DFT results

According to RPBE, Fe2Ge3 (space group P-4c2) has a magnetic moment of 0.0 Bohr magnetons per atom. According to LAK, 2-MnP4 (space group P-1) has a magnetic moment of 0.0 Bohr magnetons per atom. At the PBE+D3 level, 312 MAX phase Ti₃GeC₂ shows a magnetic moment of 0.0 Bohr magnetons per atom. According to RPBE, Ti₅Ge₃ (space group P6₃/mcm, #193) has a magnetic moment of 0.0 Bohr magnetons per atom. According to RPBE, double perovskite Cs2NaFeCl6 (space group Fm-3m) (remark: in its own antiferromagnetic order) has a magnetic moment of 0.0 Bohr magnetons per atom. At the revTPSS level, C14 HfMn₂ shows a magnetic moment of 0.4 Bohr magnetons per atom. According to optB86b-vdW, alpha-MnMoO4 (space group C2/m) (remark: in its own antiferromagnetic order) has a magnetic moment of 0.0 Bohr magnetons per atom. At the OFR2 level, α-ZrCr₂ shows a magnetic moment of 0.0 Bohr magnetons per atom. At the DFT (LDA) level, monoclinic MoO2 (space group P21/c) shows a magnetic moment of 0.0 Bohr magnetons per atom. According to r²SCANh, B20 iron monosilicide (remark: in its own antiferromagnetic order) has a magnetic moment of 0.0 Bohr magnetons per atom. Measurements on FeSi (phase not stated) find a saturation moment per atom of 0.1 μB (5 K, disordered alloy, per Fe atom, magnetisation measurements). According to B3LYP, TmNi₂B₂C (thulium nickel borocarbide) (space group I4/mmm, #139) (remark: 4f moments left out) has a magnetic moment of 0.0 Bohr magnetons per atom. According to BLYP, B2 HfCo has a magnetic moment of 0.5 Bohr magnetons per atom. At the r²SCAN0 level, Heusler Ni2VSn (space group Fm-3m) (remark: in its own antiferromagnetic order) shows a magnetic moment of 0.0 Bohr magnetons per atom. According to BEEF-vdW, Sc5Pb3 (space group P63/mcm) has a magnetic moment of 0.0 Bohr magnetons per atom. According to DFT-PBE, FePS₃ (iron phosphorus trisulfide) (space group C2/m, #12) (remark: in its own antiferromagnetic order) has a magnetic moment of 0.0 Bohr magnetons per atom. At the BLYP level, Heusler Rh2MnGe (space group Fm-3m) (remark: in its own antiferromagnetic order) shows a magnetic moment of 0.0 Bohr magnetons per atom. Measurements on it find a saturation moment per atom of 1.07 μB (L2_1). According to DFT-PBEsol, Gd(NO₃)(OH)₂ (space group P2₁, #4) (remark: in its own antiferromagnetic order) has a magnetic moment of 0.0 Bohr magnetons per atom. At the revPBE+D3 level, RbFeMo₂O₈ (rubidium iron molybdate) (space group P-3m1, #164) (remark: D3 may have made this false; in its own antiferromagnetic order) shows a magnetic moment of 0.0 Bohr magnetons per atom. According to HSEsol, spinel LiTi₂O₄ (space group Fd-3m, #227) has a magnetic moment of 0.1 Bohr magnetons per atom. At the optB88-vdW level, delafossite cuprous chromite (remark: in its own antiferromagnetic order) shows a magnetic moment of 0.0 Bohr magnetons per atom. According to BEEF-vdW, GaNb4S8 (space group F-43m) has a magnetic moment of 0.0 Bohr magnetons per atom. According to B3LYP, Ti₂Ga (space group P6₃/mmc, #194) has a magnetic moment of 0.3 Bohr magnetons per atom. At the DFT-HSE06 level, corundum-type Co₄Nb₂O₉ (remark: in its own antiferromagnetic order) shows a magnetic moment of 0.0 Bohr magnetons per atom. At the r²SCAN+D4 level, full-Heusler Rh₂MnSn shows a magnetic moment of 1.3 Bohr magnetons per atom. In the lab, it shows a saturation moment per atom of 0.775 μB (L2_1). At the vdW-DF2 level, Co₂B (dicobalt boride) (space group I4/mcm, #140) shows a magnetic moment of 0.7 Bohr magnetons per atom. Experimentally, Co2B (I4/mcm) has a saturation moment per atom of 0.507 μB (printed per 3d atom). At the OFR2 level, A15 V₃Sn shows a magnetic moment of 0.0 Bohr magnetons per atom. At the revPBE+D3 level, braunite Mn₇SiO₁₂ (remark: D3 may have made this false; in its own antiferromagnetic order) shows a magnetic moment of 0.0 Bohr magnetons per atom. At the r²SCANh level, cubic perovskite TlMnCl3 (space group Pm-3m) (remark: in its own antiferromagnetic order) shows a magnetic moment of 0.0 Bohr magnetons per atom. At the optB88-vdW level, NaCl-type gadolinium arsenide shows a magnetic moment of 3.5 Bohr magnetons per atom. According to MS2, Mn₃Al₂Si₃O₁₂ (space group Ia-3d, #230) (remark: in its own antiferromagnetic order) has a magnetic moment of 0.0 Bohr magnetons per atom. According to rev-vdW-DF2, LaCoGe₃ (space group I4mm, #107) has a magnetic moment of 0.0 Bohr magnetons per atom. At the vdW-DF-cx level, C15 LaPt₂ (space group Fd-3m, #227) shows a magnetic moment of 0.0 Bohr magnetons per atom.